Simulation summary

PBEsol run on δ-WN in P-6m2, (11-20) surface, 10.0 Å film (remark: doubtful: it includes the strain energy of another functional's geometry) finished: surface energy = 2.09 J/m²
SevenNet-0 (machine-learned potential) run on GaAlN₂ (112̄0) surface in P3m1, 9.5-Å-thick slab finished: surface energy = 1.91 J/m²